{"formula": "K2YSbS4", "sg": "P2/m", "case": "neutral Cu interstitial, 32-atom cell, from the pure elements", "xc": "LDA", "remark": "doubtful: it includes the strain energy of another functional's geometry", "defect formation enthalpy ΔHf [eV]": 1.35}